{"compound": "Al2BInP4", "space_group": "R3m, No. 160", "system": "neutral antisite P on the Al sublattice (site 1 of 2), 32-atom host supercell, chemical potentials taken from the elemental phases", "method": "BLYP", "remark": "doubtful: it includes the strain energy of another functional's geometry", "E_f [eV]": 3.35}
{"compound": "cadmium mercury telluride (Cd2HgTe3)", "space_group": "Pmn21, No. 31", "system": "(100) surface, 4.6 Å slab", "method": "HISS", "remark": "doubtful: it includes the strain energy of another functional's geometry", "γ_surf [J m⁻²]": 0.19}
{"compound": "molybdenum arsenide (MoAs)", "space_group": "P3m1, No. 156", "method": "r2SCAN+SOC", "mean density of states in a window of roughly ±0.4 eV centred on E_F [states/eV per atom]": 0.453}
{"compound": "CNO2Sc4", "space_group": "I4/mmm, No. 139", "system": "(100) surface, 9.0 Å slab", "method": "HSE", "electron work function [eV]": 2.11}
{"compound": "stannite-type Cu2HgSe4Sn", "system": "Pb substituting for Cu, site fraction 1/8", "method": "r²SCAN", "calculated ε(lowest unoccupied) − ε(highest occupied) [eV]": 0.000}
{"compound": "manganese indium hafnium oxide (MnIn2HfO6)", "space_group": "R3, No. 146", "system": "neutral In monovacancy (site 2 of 2), 40-atom supercell", "method": "r²SCAN", "average outward displacement of the defect's nearest neighbors [Å]": 0.202, "maximum host-atom displacement [Å]": 0.337}
{"compound": "MoWPt4 intermetallic", "space_group": "Pmmn, No. 59", "method": "r²SCAN", "mean density of states in a window of roughly ±0.4 eV centred on E_F [states/eV per atom]": 0.533}
{"compound": "francium silver fluoride (Fr2AgF6)", "space_group": "Fm-3m, No. 225", "system": "Hg substituting for Ag, site fraction 1/4", "method": "OFR2", "remark": "doubtful: a missing or small moment may come from starting with too little spin, or none", "mean density of states in a window of roughly ±0.4 eV centred on E_F [states/eV per atom]": 0.603}